r2SCAN+rVV10 run on Lu2Ir2O7 pyrochlore, neutral Lu-on-Ir antisite defect (LuIr), simulation box of 44 atoms finished: electronic density of states near the Fermi level (within about 0.4 eV) = 0.414 states/eV per atom
DFT-PBEsol run on Cs2NaYbCl6 (#225) finished: a = 10.58 angstrom [expt.: a = 10.677 Å (elpasolite (cubic K2NaAlF6 type), powder X-ray diffraction)]
DFT-r2SCAN run on RuRhPt2Al4 (#99) finished: a = 3.072 angstrom, unit-cell parameter c = 11.68 angstrom
DFT-r2SCAN run on HfTiSb (#129), In dopant on a Sb site (InSb), substitution level 1/8 finished: a = 3.920 angstrom, unit-cell parameter c = 7.857 angstrom, mean distance between the dopant and its 9 nearest neighbours = 2.868 angstrom, relative change in mean atomic volume = 0.284 %
r2SCAN+SOC run on Sc4Ag2ZnAl (#166), neutral Al-on-Sc antisite defect (AlSc) (8-fold site), pure-element reservoirs, 32-atom supercell (remark: doubtful: it includes the strain energy of another functional's geometry) finished: energy of formation = 0.56 eV
DFT-PBEsol run on potassium uranate (#139), neutral U vacancy (VU), simulation box of 35 atoms finished: M_tot per cell = 6 μ_B, maximum atom-resolved spin moment = 1.008 μ_B
DFT-PBEsol run on Sc4GeN3 (#194) finished: elastic stiffness coefficient c33 = 312.1 GPa, elastic stiffness coefficient c44 = 115.4 GPa, ν_VRH = 0.205
r2SCAN+rVV10 run on Sc2ZrCoCu2Al3 (#38) finished: formation energy from the elements = -0.48 eV/atom
B3LYP run on MgHg2Te3 (#156), neutral Mg vacancy (VMg) (site 1 of 2), simulation box of 48 atoms finished: computed gap between the highest occupied and lowest unoccupied levels = 0.000 eV
PET-OMat-S (machine-learned potential) run on YPt2Cu (#139), Lu dopant on an Y site (LuY), substitution level 1/8 finished: substitution energy = -0.34 eV
DFT (LDA) run on CaMgPt2Al2(10-10) (#164), thickness t = 3.8 Å finished: electronic density of states near the Fermi level (within about 0.2 eV) = 0.537 states/eV per atom
AM05 run on NiAu4(100) (#87), thickness t = 9.5 Å finished: work function = 5.03 eV
DFT-r2SCAN run on In4GaAl2As7 (Cm), Ge substituting for As (site 3 of 7), 1 in 21 finished: substitution energy = 1.68 eV
SG4 run on Mo5Pt4 (#139), neutral Pt vacancy (VPt), simulation box of 27 atoms finished: electronic density of states near the Fermi level (within about 0.4 eV) = 0.873 states/eV per atom
PBEsol+D3(BJ) run on Ag2TeI6 (#162), 2D sheet, 4-layer finished: IP = 5.75 eV
DFT-PBEsol run on Sc2Zr3Co2 (#2) finished: volume per atom = 18.9 Å^3/atom